Calculated properties

Crystal & Space group & Theory & Formation energy [eV per atom] \\
\hline
Hf$_{2}$Pt$_{2}$SnGe & R3m & r2SCAN+rVV10 & -1.06 \\